α-aluminium oxide, La_Al-La_Al pair, most stable configuration of each charge state by hybrid DFT (HSE06) (remark: the supercell may bias an open shell's anisotropy; not checked against measurements) -> change in formation energy at a hydrostatic volume change of -1.5% (charge +1, Fermi level at the valence band top) 854 meV, change in formation energy at a hydrostatic volume change of +1.5% (charge +1, Fermi level at the valence band top) -835 meV, change in formation energy at -2% biaxial strain in the (001) plane (charge +1, Fermi level at the valence band top) 2430 meV, change in formation energy at +2% biaxial strain in the (001) plane (charge +1, Fermi level at the valence band top) -2057 meV, change in formation energy at -1% strain under uniaxial stress along [100] in the most favourable orientation (charge +1, Fermi level at the valence band top) 382 meV, change in formation energy at +1% strain under uniaxial stress along [100] in the most favourable orientation (charge +1, Fermi level at the valence band top) -422 meV
4H-silicon carbide (P6_3mc), V_Si-F_i pair, most stable configuration of each charge state by hybrid DFT (HSE06) (remark: not checked against measurements) -> change in formation energy at a hydrostatic volume change of -1.5% (charge -2, Fermi level at the valence band top) 191 meV, change in formation energy at a hydrostatic volume change of +1.5% (charge -2, Fermi level at the valence band top) -197 meV, change in formation energy at -2% biaxial strain in the (001) plane (charge -2, Fermi level at the valence band top) 185 meV, change in formation energy at +2% biaxial strain in the (001) plane (charge -2, Fermi level at the valence band top) -682 meV, change in formation energy at -1% strain under uniaxial stress along [100] in the most favourable orientation (charge -2, Fermi level at the valence band top) -70 meV, change in formation energy at +1% strain under uniaxial stress along [100] in the most favourable orientation (charge -2, Fermi level at the valence band top) -181 meV
m-hafnium dioxide, Lu_Hf-Cu_i pair, most stable configuration of each charge state by hybrid DFT (HSE06) (remark: the supercell may bias an open shell's anisotropy; not checked against measurements) -> change in formation energy at a hydrostatic volume change of -1.5% (charge +1, Fermi level at the valence band top) 216 meV, change in formation energy at a hydrostatic volume change of +1.5% (charge +1, Fermi level at the valence band top) -226 meV, change in formation energy at -2% biaxial strain in the (001) plane (charge +1, Fermi level at the valence band top) 432 meV, change in formation energy at +2% biaxial strain in the (001) plane (charge +1, Fermi level at the valence band top) -429 meV, change in formation energy at -1% strain under uniaxial stress along [100] (charge +1, Fermi level at the valence band top) 97 meV, change in formation energy at +1% strain under uniaxial stress along [100] (charge +1, Fermi level at the valence band top) -101 meV